With DFT (r2SCAN), we obtain for a (310)-oriented surface of TiNb5 (space group C2/m, No. 12) a surface formation energy of 2.17 J/m2.
Calculations on Li2B2S5 (space group Cmcm, No. 63) (start: r²SCAN) with G0W0 from r2SCAN yield a smallest direct quasiparticle gap from G0W0 on top of r2SCAN of 4.41 eV and a difference between the direct and fundamental band gaps (G0W0 from r2SCAN) of 0.07 eV.
Calculations on rock-salt BaTe (space group Fm-3m) (wavelength: 248, thickness: 2000, diameter: 80, bias: 5, gap: HSE06, bands: semilocal, electron mobility: 30, permittivity: 13) with a photodiode's simulation (drift-diffusion from r2SCAN and HSE06, with an input set by hand) (remark: with an input set by hand) yield a PD bandwidth of 1.95 GHz, a QE (λ = 248 nm) of 100 %, a bandwidth-efficiency product (BEP) of 1.95 GHz and a J_sat of 145.9 A/cm².
Calculations on Cd2B2O5 (space group P-1) with hybrid DFT (HSE06) yield a κ_lat (a axis, 300 K, HSE06 BTE) of 2.69 W/m·K, a HSE06-BTE κl ∥ b at 300 K of 2.17 W/m·K, a c-axis lattice thermal conductivity at 300 K from the Boltzmann transport equation with HSE06 of 2.25 W/m·K, a mean free path above which phonons carry half of the heat at 300 K (Boltzmann transport, HSE06) of 19.6 nm, a HSE06-BTE average κ_lat at 300 K with no isotope scattering of 2.41 W/m·K and a four-phonon scattering rate normalized to the total rate for heat-carrying phonons at 300 K (BTE at the HSE06 level) of 17.6 %.